r2SCAN meta-GGA gives rhombohedral K2MgC2O6 in R-3m a ΔEf of -2.1 eV per atom.
DFT (PBEsol) gives cubic Cr3Si in Fm-3m a ΔEf of -0.2 eV per atom. Measurements on Cr3Si (Pm-3n) find a formation enthalpy of -30 kcal/mol (298 K).
HSE06 hybrid DFT predicts that tetragonal ZnInGa in P4/nmm has a ΔEf of 0.1 eV per atom.
PET-MAD-S 1.6 (machine-learned potential) gives monoclinic BaCa2Sr3F6 in C2/m a ΔEf of -3.1 eV per atom.